Calculated properties

[rev-vdW-DF2//r²SCAN+rVV10] methylated a-SiO₂ slab modeling SiOCH, bearing 2.8 Si-CH₃ groups and 1.4 OH groups per nm², SiH4 adsorbed, 1.45 nm² cell (remark: not checked against measurements; one patch of a glass that a learned potential made; the slab may have a lower form): molecular adsorption energy (negative if bound) = -0.29 eV